First-principles data

1T-Nb2CS2 (space group P-3m1) (r2SCAN structure) was studied in r²SCAN + Boltzmann transport with a constant mean free path (remark: not checked against measurements; without dispersion, so weakly bound layers or chains may lie too far apart), where its three-axis-averaged transverse orbital Δρ/ρ(0) at Bℓ = 100 T nm (ℓ the mean free path) equals 1.6 %, its three-axis-averaged transverse orbital Δρ/ρ(0) at Bℓ = 1000 T nm (ℓ the mean free path) equals 55 %, its longitudinal orbital MR ratio [ρ(B) − ρ(0)]/ρ(0) at Bℓ = 100 T nm, three-axis mean equals 1.1 % and its longitudinal orbital MR ratio [ρ(B) − ρ(0)]/ρ(0) at Bℓ = 1000 T nm, three-axis mean equals 18 %.

orthorhombic Y2Ni2Ga (space group Immm) (r2SCAN-relaxed structure, a < b < c) was studied in PBEsol + Boltzmann transport with a constant mean free path (remark: not checked against measurements), where its three-axis-averaged transverse orbital Δρ/ρ(0) at Bℓ = 100 T nm (ℓ the mean free path) equals 1.5 %, its three-axis-averaged transverse orbital Δρ/ρ(0) at Bℓ = 1000 T nm (ℓ the mean free path) equals 37 %, its longitudinal orbital MR ratio [ρ(B) − ρ(0)]/ρ(0) at Bℓ = 100 T nm, three-axis mean equals 0.89 % and its longitudinal orbital MR ratio [ρ(B) − ρ(0)]/ρ(0) at Bℓ = 1000 T nm, three-axis mean equals 20 %.

Within r²SCAN + Boltzmann transport with a constant mean free path, NaHg (space group Cmcm) (r2SCAN structure, axes c < a < b) (remark: not checked against measurements) is found to have a three-axis-averaged transverse orbital Δρ/ρ(0) at Bℓ = 100 T nm (ℓ the mean free path) of 3.2 %, a three-axis-averaged transverse orbital Δρ/ρ(0) at Bℓ = 1000 T nm (ℓ the mean free path) of 69 %, a longitudinal orbital MR ratio [ρ(B) − ρ(0)]/ρ(0) at Bℓ = 100 T nm, three-axis mean of 1.5 % and a longitudinal orbital MR ratio [ρ(B) − ρ(0)]/ρ(0) at Bℓ = 1000 T nm, three-axis mean of 24 %.

Within HSE06 + Boltzmann transport with a constant mean free path, B33 HfPt (relaxed using the r2SCAN functional, a the shortest axis and b the longest) (remark: not checked against measurements; the lattice has imaginary phonons at 295 K in one or more functionals) is found to have a three-axis-averaged transverse orbital Δρ/ρ(0) at Bℓ = 100 T nm (ℓ the mean free path) of 1.2 %, a three-axis-averaged transverse orbital Δρ/ρ(0) at Bℓ = 1000 T nm (ℓ the mean free path) of 37 %, a longitudinal orbital MR ratio [ρ(B) − ρ(0)]/ρ(0) at Bℓ = 100 T nm, three-axis mean of 0.64 % and a longitudinal orbital MR ratio [ρ(B) − ρ(0)]/ρ(0) at Bℓ = 1000 T nm, three-axis mean of 15 %.

BaAg2As2 (space group I4/mmm) (r2SCAN structure) was studied in r²SCAN + SOC + Boltzmann transport with a constant mean free path (remark: not checked against measurements), where its three-axis-averaged transverse orbital Δρ/ρ(0) at Bℓ = 100 T nm (ℓ the mean free path) equals 1.9 %, its three-axis-averaged transverse orbital Δρ/ρ(0) at Bℓ = 1000 T nm (ℓ the mean free path) equals 67 %, its longitudinal orbital MR ratio [ρ(B) − ρ(0)]/ρ(0) at Bℓ = 100 T nm, three-axis mean equals 0.40 % and its longitudinal orbital MR ratio [ρ(B) − ρ(0)]/ρ(0) at Bℓ = 1000 T nm, three-axis mean equals 7.7 %.

Mg2TiIr5B2 (space group P4/mbm) (r2SCAN structure) was studied in r²SCAN + Boltzmann transport with a constant mean free path (remark: not checked against measurements), where its three-axis-averaged transverse orbital Δρ/ρ(0) at Bℓ = 100 T nm (ℓ the mean free path) equals 2.7 %, its three-axis-averaged transverse orbital Δρ/ρ(0) at Bℓ = 1000 T nm (ℓ the mean free path) equals 58 %, its longitudinal orbital MR ratio [ρ(B) − ρ(0)]/ρ(0) at Bℓ = 100 T nm, three-axis mean equals 1.1 % and its longitudinal orbital MR ratio [ρ(B) − ρ(0)]/ρ(0) at Bℓ = 1000 T nm, three-axis mean equals 20 %.

ScCoB4 (space group Pbam) (r2SCAN structure, axes c < a < b) was studied in HSE06 + Boltzmann transport with a constant mean free path (remark: not checked against measurements), where its three-axis-averaged transverse orbital Δρ/ρ(0) at Bℓ = 100 T nm (ℓ the mean free path) equals 1.2 %, its three-axis-averaged transverse orbital Δρ/ρ(0) at Bℓ = 1000 T nm (ℓ the mean free path) equals 41 %, its longitudinal orbital MR ratio [ρ(B) − ρ(0)]/ρ(0) at Bℓ = 100 T nm, three-axis mean equals 0.64 % and its longitudinal orbital MR ratio [ρ(B) − ρ(0)]/ρ(0) at Bℓ = 1000 T nm, three-axis mean equals 18 %.

tetragonal Mo5Ge3 (space group I4/mcm) (structure optimized with r2SCAN) was studied in HSE06 + Boltzmann transport with a constant mean free path (remark: not checked against measurements), where its three-axis-averaged transverse orbital Δρ/ρ(0) at Bℓ = 100 T nm (ℓ the mean free path) equals 2.4 %, its three-axis-averaged transverse orbital Δρ/ρ(0) at Bℓ = 1000 T nm (ℓ the mean free path) equals 58 %, its longitudinal orbital MR ratio [ρ(B) − ρ(0)]/ρ(0) at Bℓ = 100 T nm, three-axis mean equals 1.1 % and its longitudinal orbital MR ratio [ρ(B) − ρ(0)]/ρ(0) at Bℓ = 1000 T nm, three-axis mean equals 17 %.

Within LAK + Boltzmann transport with a constant mean free path, tetragonal RhIn3 (space group P42/mnm) (structure optimized with r2SCAN) (remark: not checked against measurements) is found to have a three-axis-averaged transverse orbital Δρ/ρ(0) at Bℓ = 100 T nm (ℓ the mean free path) of 2.6 %, a three-axis-averaged transverse orbital Δρ/ρ(0) at Bℓ = 1000 T nm (ℓ the mean free path) of 83 %, a longitudinal orbital MR ratio [ρ(B) − ρ(0)]/ρ(0) at Bℓ = 100 T nm, three-axis mean of 1.6 % and a longitudinal orbital MR ratio [ρ(B) − ρ(0)]/ρ(0) at Bℓ = 1000 T nm, three-axis mean of 40 %.

Within r²SCAN + Boltzmann transport with a constant mean free path, tetragonal YCoGa5 (space group P4/mmm) (structure optimized with r2SCAN) (remark: not checked against measurements) is found to have a three-axis-averaged transverse orbital Δρ/ρ(0) at Bℓ = 100 T nm (ℓ the mean free path) of 1.4 %, a three-axis-averaged transverse orbital Δρ/ρ(0) at Bℓ = 1000 T nm (ℓ the mean free path) of 41 %, a longitudinal orbital MR ratio [ρ(B) − ρ(0)]/ρ(0) at Bℓ = 100 T nm, three-axis mean of 0.44 % and a longitudinal orbital MR ratio [ρ(B) − ρ(0)]/ρ(0) at Bℓ = 1000 T nm, three-axis mean of 9.6 %.

Within r²SCAN + SOC + Boltzmann transport with a constant mean free path, LuPtGe (space group Pnma) (r2SCAN structure, axes b < a < c) (remark: not checked against measurements) is found to have a three-axis-averaged transverse orbital Δρ/ρ(0) at Bℓ = 100 T nm (ℓ the mean free path) of 3.1 %, a three-axis-averaged transverse orbital Δρ/ρ(0) at Bℓ = 1000 T nm (ℓ the mean free path) of 74 %, a longitudinal orbital MR ratio [ρ(B) − ρ(0)]/ρ(0) at Bℓ = 100 T nm, three-axis mean of 1.2 % and a longitudinal orbital MR ratio [ρ(B) − ρ(0)]/ρ(0) at Bℓ = 1000 T nm, three-axis mean of 19 %.

Within LAK + Boltzmann transport with a constant mean free path, orthorhombic chromium tetraboride (CrB4) (space group Immm) (r2SCAN-relaxed structure, a < b < c) (remark: not checked against measurements; the lattice has imaginary phonons at 295 K in one or more functionals) is found to have a three-axis-averaged transverse orbital Δρ/ρ(0) at Bℓ = 100 T nm (ℓ the mean free path) of 1.8 %, a three-axis-averaged transverse orbital Δρ/ρ(0) at Bℓ = 1000 T nm (ℓ the mean free path) of 58 %, a longitudinal orbital MR ratio [ρ(B) − ρ(0)]/ρ(0) at Bℓ = 100 T nm, three-axis mean of 1.1 % and a longitudinal orbital MR ratio [ρ(B) − ρ(0)]/ρ(0) at Bℓ = 1000 T nm, three-axis mean of 21 %.

Within r²SCAN + Boltzmann transport with a constant mean free path, tetragonal CsCu4Se3 (space group P4/mmm) (structure optimized with r2SCAN) (remark: not checked against measurements) is found to have a three-axis-averaged transverse orbital Δρ/ρ(0) at Bℓ = 100 T nm (ℓ the mean free path) of 1.0 %, a three-axis-averaged transverse orbital Δρ/ρ(0) at Bℓ = 1000 T nm (ℓ the mean free path) of 33 %, a longitudinal orbital MR ratio [ρ(B) − ρ(0)]/ρ(0) at Bℓ = 100 T nm, three-axis mean of 0.24 % and a longitudinal orbital MR ratio [ρ(B) − ρ(0)]/ρ(0) at Bℓ = 1000 T nm, three-axis mean of 3.5 %.

orthorhombic iodine (I) (space group Immm) (r2SCAN-relaxed structure, a < b < c) was studied in HSE06 + Boltzmann transport with a constant mean free path (remark: not checked against measurements; without dispersion, so weakly bound layers or chains may lie too far apart; the lattice has imaginary phonons at 295 K in one or more functionals), where its three-axis-averaged transverse orbital Δρ/ρ(0) at Bℓ = 100 T nm (ℓ the mean free path) equals 0.10 %, its three-axis-averaged transverse orbital Δρ/ρ(0) at Bℓ = 1000 T nm (ℓ the mean free path) equals 8.7 %, its longitudinal orbital MR ratio [ρ(B) − ρ(0)]/ρ(0) at Bℓ = 100 T nm, three-axis mean equals 0.093 % and its longitudinal orbital MR ratio [ρ(B) − ρ(0)]/ρ(0) at Bℓ = 1000 T nm, three-axis mean equals 6.6 %.

Within r²SCAN + Boltzmann transport with a constant mean free path, cubic SrPtSi (space group P213) (structure optimized with r2SCAN) (remark: not checked against measurements) is found to have a three-axis-averaged transverse orbital Δρ/ρ(0) at Bℓ = 100 T nm (ℓ the mean free path) of 1.0 %, a three-axis-averaged transverse orbital Δρ/ρ(0) at Bℓ = 1000 T nm (ℓ the mean free path) of 44 %, a longitudinal orbital MR ratio [ρ(B) − ρ(0)]/ρ(0) at Bℓ = 100 T nm, three-axis mean of 0.51 % and a longitudinal orbital MR ratio [ρ(B) − ρ(0)]/ρ(0) at Bℓ = 1000 T nm, three-axis mean of 11 %.

cubic copper diselenide (structure optimized with r2SCAN) was studied in r²SCAN + SOC + Boltzmann transport with a constant mean free path (remark: not checked against measurements), where its three-axis-averaged transverse orbital Δρ/ρ(0) at Bℓ = 100 T nm (ℓ the mean free path) equals 0.81 %, its three-axis-averaged transverse orbital Δρ/ρ(0) at Bℓ = 1000 T nm (ℓ the mean free path) equals 25 %, its longitudinal orbital MR ratio [ρ(B) − ρ(0)]/ρ(0) at Bℓ = 100 T nm, three-axis mean equals 0.27 % and its longitudinal orbital MR ratio [ρ(B) − ρ(0)]/ρ(0) at Bℓ = 1000 T nm, three-axis mean equals 4.6 %.

Within r²SCAN + Boltzmann transport with a constant mean free path, cubic RhSn (space group P213) (structure optimized with r2SCAN) (remark: not checked against measurements) is found to have a three-axis-averaged transverse orbital Δρ/ρ(0) at Bℓ = 100 T nm (ℓ the mean free path) of 2.3 %, a three-axis-averaged transverse orbital Δρ/ρ(0) at Bℓ = 1000 T nm (ℓ the mean free path) of 110 %, a longitudinal orbital MR ratio [ρ(B) − ρ(0)]/ρ(0) at Bℓ = 100 T nm, three-axis mean of 0.47 % and a longitudinal orbital MR ratio [ρ(B) − ρ(0)]/ρ(0) at Bℓ = 1000 T nm, three-axis mean of 11 %.

hexagonal Zr6CoAs2 (space group P-62m) (structure optimized with r2SCAN) was studied in PBEsol + Boltzmann transport with a constant mean free path (remark: not checked against measurements), where its three-axis-averaged transverse orbital Δρ/ρ(0) at Bℓ = 100 T nm (ℓ the mean free path) equals 1.8 %, its three-axis-averaged transverse orbital Δρ/ρ(0) at Bℓ = 1000 T nm (ℓ the mean free path) equals 47 %, its longitudinal orbital MR ratio [ρ(B) − ρ(0)]/ρ(0) at Bℓ = 100 T nm, three-axis mean equals 1.1 % and its longitudinal orbital MR ratio [ρ(B) − ρ(0)]/ρ(0) at Bℓ = 1000 T nm, three-axis mean equals 23 %.

Within r²SCAN + Boltzmann transport with a constant mean free path, C14 Laves phase Li2Ca (structure optimized with r2SCAN) (remark: not checked against measurements) is found to have a three-axis-averaged transverse orbital Δρ/ρ(0) at Bℓ = 100 T nm (ℓ the mean free path) of 7.5 %, a three-axis-averaged transverse orbital Δρ/ρ(0) at Bℓ = 1000 T nm (ℓ the mean free path) of 110 %, a longitudinal orbital MR ratio [ρ(B) − ρ(0)]/ρ(0) at Bℓ = 100 T nm, three-axis mean of 3.8 % and a longitudinal orbital MR ratio [ρ(B) − ρ(0)]/ρ(0) at Bℓ = 1000 T nm, three-axis mean of 42 %.

Within PBEsol + Boltzmann transport with a constant mean free path, monoclinic Zr2NiP (space group P21/m) (relaxed using the r2SCAN functional, b the shortest axis and c the longest) (remark: not checked against measurements) is found to have a three-axis-averaged transverse orbital Δρ/ρ(0) at Bℓ = 100 T nm (ℓ the mean free path) of 1.4 %, a three-axis-averaged transverse orbital Δρ/ρ(0) at Bℓ = 1000 T nm (ℓ the mean free path) of 37 %, a longitudinal orbital MR ratio [ρ(B) − ρ(0)]/ρ(0) at Bℓ = 100 T nm, three-axis mean of 0.68 % and a longitudinal orbital MR ratio [ρ(B) − ρ(0)]/ρ(0) at Bℓ = 1000 T nm, three-axis mean of 15 %.

hexagonal TaZn2 (space group P63/mmc) (structure optimized with r2SCAN) was studied in PBEsol + Boltzmann transport with a constant mean free path (remark: not checked against measurements), where its three-axis-averaged transverse orbital Δρ/ρ(0) at Bℓ = 100 T nm (ℓ the mean free path) equals 1.6 %, its three-axis-averaged transverse orbital Δρ/ρ(0) at Bℓ = 1000 T nm (ℓ the mean free path) equals 58 %, its longitudinal orbital MR ratio [ρ(B) − ρ(0)]/ρ(0) at Bℓ = 100 T nm, three-axis mean equals 0.58 % and its longitudinal orbital MR ratio [ρ(B) − ρ(0)]/ρ(0) at Bℓ = 1000 T nm, three-axis mean equals 14 %.

Within HSE06 + Boltzmann transport with a constant mean free path, LaTiGe3 (space group P63/mmc) (r2SCAN structure) (remark: not checked against measurements) is found to have a three-axis-averaged transverse orbital Δρ/ρ(0) at Bℓ = 100 T nm (ℓ the mean free path) of 2.5 %, a three-axis-averaged transverse orbital Δρ/ρ(0) at Bℓ = 1000 T nm (ℓ the mean free path) of 49 %, a longitudinal orbital MR ratio [ρ(B) − ρ(0)]/ρ(0) at Bℓ = 100 T nm, three-axis mean of 1.6 % and a longitudinal orbital MR ratio [ρ(B) − ρ(0)]/ρ(0) at Bℓ = 1000 T nm, three-axis mean of 25 %.

Within r²SCAN + SOC + Boltzmann transport with a constant mean free path, Y2Rh3Ge (space group R-3m) (r2SCAN structure) (remark: not checked against measurements) is found to have a three-axis-averaged transverse orbital Δρ/ρ(0) at Bℓ = 100 T nm (ℓ the mean free path) of 0.68 %, a three-axis-averaged transverse orbital Δρ/ρ(0) at Bℓ = 1000 T nm (ℓ the mean free path) of 25 %, a longitudinal orbital MR ratio [ρ(B) − ρ(0)]/ρ(0) at Bℓ = 100 T nm, three-axis mean of 0.43 % and a longitudinal orbital MR ratio [ρ(B) − ρ(0)]/ρ(0) at Bℓ = 1000 T nm, three-axis mean of 19 %.

Within HSE06 + Boltzmann transport with a constant mean free path, Pd5InAs (space group P4/mmm) (r2SCAN structure) (remark: not checked against measurements) is found to have a three-axis-averaged transverse orbital Δρ/ρ(0) at Bℓ = 100 T nm (ℓ the mean free path) of 1.3 %, a three-axis-averaged transverse orbital Δρ/ρ(0) at Bℓ = 1000 T nm (ℓ the mean free path) of 40 %, a longitudinal orbital MR ratio [ρ(B) − ρ(0)]/ρ(0) at Bℓ = 100 T nm, three-axis mean of 0.29 % and a longitudinal orbital MR ratio [ρ(B) − ρ(0)]/ρ(0) at Bℓ = 1000 T nm, three-axis mean of 10 %.